{"compound": "exchange reaction BBr3(g) + AlCl3(g) → BBr2Cl(g) + AlBrCl2(g)", "method": "ωB97X-D3(BJ)", "TS entropy at 298 K and 1 bar relative to separated reactants (singlet pathway, step 1 of 2) [J/(mol K)]": -162.0, "ΔZPE‡ relative to separated reactants (singlet path, step 1 of 2) [kJ/mol]": 0.8}
{"compound": "wurtzite GaN with Lu on 8.33% of the cation sites", "system": "(0001) film at +3% biaxial strain, one quasi-random Ga44Lu4N48 cell, lowest unconstrained path found for polarization reversal in 48 formula units", "method": "LDA", "remark": "not checked against measurements", "ΔE_sw (switching barrier) [meV per formula unit]": 91.8}
{"compound": "a-InGaZnO (In:Ga:Zn = 1:3:2)", "system": "O atom (bonded to 1 In, 1 Ga and 1 Zn; 3.58 Å from the defect) at interstitial H (charge +1; as a hydroxyl; nearest metals Zn at 2.4 Å, Zn at 2.5 Å, In at 2.6 Å, Zn at 2.7 Å and Zn at 3.0 Å)", "method": "HSE06 on r²SCAN geometries", "remark": "such values missed their lab check; a learned potential made the glass", "nuclear quadrupole coupling constant C_Q of ¹⁷O [MHz]": 4.37}
{"compound": "clean Ru(0001)", "system": "reaction Et2S → C2H5S* + C2H5* (Et2S = diethyl sulfide), 1.01 nm² cell", "method": "RPBE//r²SCAN+rVV10", "remark": "r2SCAN+rVV10 missed its lab check on barriers; a lower path may exist", "activation barrier from the adsorbed state [eV]": 1.03, "E_TS − E(separated reactants) [eV]": 0.22}
{"compound": "gas-phase ion-pair formation e⁻ + TiCp2Me → TiCp2⁺ + CH3⁻ + e⁻", "method": "ωB97M-V//ωB97X-D3(BJ)", "remark": "not checked against measurements", "reaction threshold energy from thermochemistry at 0 K [eV]": 7.87}
{"compound": "the gas-phase dissociative electron attachment e⁻ + Si(CF3)Cl3 → SiCl3 + CF3⁻", "method": "CCSD(T)//ωB97X-D3(BJ)", "remark": "not checked against measurements", "reaction threshold energy from thermochemistry at 0 K [eV]": 1.91}
{"compound": "bare α-Al2O3(0001)", "system": "ordered monolayer of the sulfonic acid C10H5F17O3S (R-SO3H → RSO3* + H*, R = 1H,1H,2H,2H-perfluorodecyl, H* on a surface anion)", "method": "rev-vdW-DF2", "remark": "not checked against measurements; a small difference, which magnifies errors; at one density or more, a surface atom has sunk, which raises the work function, and another form may be as low", "incremental reaction energy per added molecule (2.04 → 2.56 nm⁻², negative if exothermic) [eV]": -2.6}
{"compound": "monoclinic ZrO2", "space_group": "P21/c", "system": "interstitial He, in the lowest form on its migration path", "method": "r2SCAN", "remark": "not checked against measurements", "relaxation volume ΔV_rel of the 0 charge state [Å³]": 3.0}
{"compound": "wurtzite AlN", "space_group": "P63mc", "system": "C on N's site next to a vacancy of N, charge -1, spin 1/2, about Cs symmetry, nucleus: Al with 3 N at 1.89 to 1.91 Å, 3.07 Å from the atom with the most spin", "method": "r²SCAN on HSE06 geometries", "remark": "the isotropic part lacks core polarization", "isotropic hyperfine parameter a for ²⁷Al [MHz]": 200, "axial hyperfine coupling constant b of ²⁷Al with A∥ = a + 2b [MHz]": 14.6}
{"compound": "the gas-phase reaction HF + Si(CH3)(OSiH3)3 → CH4 + SiF(OSiH3)3", "system": "second reactant: a molecular model of a methyl; surface modeled: a low-k organosilicate", "method": "CCSD(T)//ωB97X-D3(BJ)", "remark": "not checked against measurements", "H(TS) − H(separated reactants) at 298 K on the singlet (S = 0) surface [kJ/mol]": 150.2}
{"compound": "gaseous SiF2I⁻", "system": "singlet, anion of: difluoroiodosilyl radical", "method": "ωB97X-D3(BJ)", "vibrational wavenumber in the harmonic approximation (mode 1 out of 6, lowest first) [cm⁻¹]": 144, "vibrational wavenumber in the harmonic approximation (mode 2 out of 6, lowest first) [cm⁻¹]": 152, "vibrational wavenumber in the harmonic approximation (mode 3 out of 6, lowest first) [cm⁻¹]": 294, "vibrational wavenumber in the harmonic approximation (mode 4 out of 6, lowest first) [cm⁻¹]": 345, "vibrational wavenumber in the harmonic approximation (mode 5 out of 6, lowest first) [cm⁻¹]": 740, "vibrational wavenumber in the harmonic approximation (mode 6 out of 6, lowest first) [cm⁻¹]": 749}
{"compound": "pre-reaction complex of the gas-phase protolysis AlH(CH3)2 + CH3OH → Al(CH3O)(CH3)2 + H2", "system": "singlet", "method": "PBE0-D3(BJ)//ωB97X-D3(BJ)", "remark": "not checked against measurements", "enthalpy relative to the separated reactants at 298 K [kJ/mol]": -80.5}
{"compound": "clean Cu(111)", "system": "ordered monolayer of the amine C8H19N (R-NH2 → RNH2*, R = octyl), 5.21 molecules per nm², 2 per cell", "method": "optB88-vdW on rev-vdW-DF2 geometries", "remark": "not checked against measurements; not every molecule is bonded to the surface", "energy of reaction per attached molecule starting from the unfunctionalised substrate and the gas (negative if downhill) [eV]": -1.46}
{"compound": "acetone adsorbed on dried amorphous SiO2, with strained, exposed Si and 1.4 free OH per nm²", "system": "coverage 0.69 per nm², reacted: its O on 1 Si, 1 of its C on 1 O, inserted into a surface bond, and in the surface 1 Si-O bond opened", "method": "ωB97M-V//r²SCAN+rVV10", "remark": "the same calculation in r2SCAN+rVV10 missed its lab check; one small patch, and a learned potential made the glass; the surface is metastable, as it has a lower form; other products may be lower", "reactive adsorption energy relative to the gas-phase molecule (negative = exothermic) [eV]": -2.28}
{"compound": "SiClI3* → SiClI2* + I* on the Si-terminated tetragonal MoSi2(112) surface", "method": "harmonic transition-state theory on rev-vdW-DF2", "remark": "this method missed its lab check on barriers; an adsorbate has partly split; the saddle is mainly another motion than the bond's breaking; further bonds break past the saddle", "log10 of the forward rate coefficient in s⁻¹ at 200 °C": 11.7, "log10 of the forward rate coefficient in s⁻¹ at 300 °C": 11.8, "log10 of the forward rate coefficient in s⁻¹ at 400 °C": 12.0}
{"compound": "bare Co(0001)", "system": "reaction HfCl4 → HfCl3* + Cl*, 0.84 nm² cell", "method": "rev-vdW-DF2//r²SCAN+rVV10", "remark": "not checked against measurements", "energy change of reaction from isolated reactants to adsorbed products [eV]": -1.85}